{"compound": "trigonal HgZn3STe3", "space_group": "P3m1", "system": "neutral mercury on the zinc site (HgZn) (next to 3 S and 1 Te), 32-atom supercell, referenced to the pure elements", "method": "r2SCAN+SOC", "remark": "doubtful: it includes the strain energy of another functional's geometry", "E_f [eV]": 0.7}
{"compound": "MnHgSe2", "space_group": "P63/mmc", "system": "neutral Se vacancy, 32-atom cell, from the pure elements", "method": "r2SCAN+rVV10", "E_f [eV]": 1.3}